Computed values

GGA-PBE gives an antifluorite sodium telluride(110) slab (thickness t = 12.9 Å) a computed E_g of 1.9 eV.